Simulation summary

HfFePb (Pnma); PET-OMat-S (machine-learned potential); atomic volume: 19.3 Å³/atom